First-principles data

We ran r2SCAN+rVV10, against HSE06's band edges on C on N's site in BN [P63/mmc] and found that its depth of the deepest C level is 2.38 eV and its acceptor ionization energy ΔE_A from the valence band edge is 2.38 eV. When ScNiIn [Pmma, no. 51] is calculated with r²SCAN, the volume per atom is 17.8 Å³ per atom.